pristine Cu(111), tetrakis(dimethylamido)hafnium adsorbed on a full inhibitor layer of HCOOH (bound by HCOOH → CHO2* + ½ H2; 6.7 per nm²), lateral cell area: 1.48 nm² by rev-vdW-DF2//r2SCAN+rVV10 (remark: not checked against measurements) => molecular ΔE_ads (negative for binding) -0.82 eV
amorphous Al2O3 with 7.2 F per nm², HfCl4 adsorbed, 1.11 nm² cell by ωB97M-V//r2SCAN+rVV10 (remark: not checked against measurements; includes a rearrangement of the surface; one patch of a glass that a learned potential made; the slab has a lower form) => molecular ΔE_ads (negative for binding) -1.74 eV
amorphous SiO2 with 4.1×10¹⁴ OH/cm², RuO4 adsorbed on a full inhibitor layer of methanesulfonic acid (bound by MeSO3H + OH* → CH3SO3* + H2O; 3.4 per nm²), lateral cell area: 1.45 nm² by optB88-vdW//r2SCAN+rVV10 (remark: not checked against measurements; one patch of a glass that a learned potential made; the slab has a lower form) => molecular ΔE_ads (negative for binding) -0.59 eV
pristine Ru(0001), pentakis(dimethylamido)tantalum adsorbed, lateral cell area: 1.01 nm² by rev-vdW-DF2//r2SCAN+rVV10 (remark: this method missed its lab check on desorption) => molecular ΔE_ads (negative for binding) -1.68 eV
pristine Mo(110), tetrakis(dimethylamido)hafnium adsorbed on a full inhibitor layer of acetylacetone (enol) (bound by Hacac → C5H7O2* + ½ H2; 3.3 per nm²), less one molecule per cell,, lateral cell area: 1.54 nm² by optB88-vdW//r2SCAN+rVV10 (remark: not checked against measurements) => molecular ΔE_ads (negative for binding) -0.99 eV
amorphous Si3N4 surface with 4.3 NH2 nm⁻² and 4.3 NH nm⁻², (ethylcyclopentadienyl)(pyrrolyl)ruthenium adsorbed on a full inhibitor layer of acetylacetone (enol) (bound by Hacac + NH2* → C5H7O2* + NH3; 3.4 per nm²), lateral cell area: 1.16 nm² by rev-vdW-DF2//r2SCAN+rVV10 (remark: not checked against measurements; one patch of a glass that a learned potential made; the slab has a lower form) => molecular ΔE_ads (negative for binding) -0.64 eV
amorphous MoO3 with 4.1 OH/nm² (model of the native oxide on Mo), tricarbonyl(cycloheptatriene)molybdenum adsorbed, lateral cell area: 1.46 nm² by rev-vdW-DF2//r2SCAN+rVV10 (remark: not checked against measurements; an electron probably moves on adsorption; one patch of a glass that a learned potential made) => molecular ΔE_ads (negative for binding) -1.00 eV
a-Si2N2O with NH2, OH and NH surface densities of 1.7, 3.4 and 3.4 nm⁻², (cyclopentadienyl)tris(dimethylamido)hafnium adsorbed, lateral cell area: 1.18 nm² by rev-vdW-DF2//r2SCAN+rVV10 (remark: not checked against measurements; one patch of a glass that a learned potential made; the slab has a lower form) => molecular ΔE_ads (negative for binding) -0.87 eV
clean C54-TiSi2(001) surface, trimethoxy(propyl)silane adsorbed, lateral cell area: 1.57 nm² by r2SCAN+rVV10 (remark: not checked against measurements; a lower, reacted state exists; includes a rearrangement of the surface; the slab has a lower form) => molecular ΔE_ads (negative for binding) -2.22 eV
pristine (100) surface of TiN, thiophene adsorbed, lateral cell area: 1.16 nm² by optB88-vdW//r2SCAN+rVV10 (remark: not checked against measurements) => molecular ΔE_ads (negative for binding) -1.06 eV
pristine W(110), (cyclopentadienyl)tris(dimethylamido)hafnium adsorbed on a full inhibitor layer of trimethoxy(phenyl)silane (bound by SiPh(OMe)3 → SiC9H13O3* + ½ H2; 1.3 per nm²), lateral cell area: 1.48 nm² by optB88-vdW//r2SCAN+rVV10 (remark: not checked against measurements) => molecular ΔE_ads (negative for binding) -1.41 eV
amorphous WO3 with 4.1 OH per nm² (a model of tungsten's native oxide), tricarbonyl(2,3-dimethylbutadiene)ruthenium adsorbed, 1.46 nm² cell by r2SCAN+rVV10 (remark: not checked against measurements; one patch of a glass that a learned potential made) => molecular ΔE_ads (negative for binding) -0.84 eV
amorphous HfO2 with 6.7×10¹⁴ OH/cm², tetrakis(tert-butoxo)hafnium adsorbed on a full inhibitor layer of butanethiol (bound by BuSH + OH* → C4H9S* + H2O; 3.3 per nm²), lateral cell area: 1.19 nm² by HSE06-D3(BJ)//r2SCAN+rVV10 (remark: not checked against measurements; crowded by its periodic images; one patch of a glass that a learned potential made) => molecular ΔE_ads (negative for binding) -1.11 eV
pristine Co(0001), tricarbonyl(trimethylenemethane)ruthenium adsorbed on a full inhibitor layer of aniline (bound by aniline → C6H6N* + ½ H2; 2.0 per nm²), lateral cell area: 1.47 nm² by optB88-vdW//r2SCAN+rVV10 (remark: not checked against measurements; it binds more strongly between the inhibitors; the inhibitors move aside, over an unknown barrier) => molecular ΔE_ads (negative for binding) -0.53 eV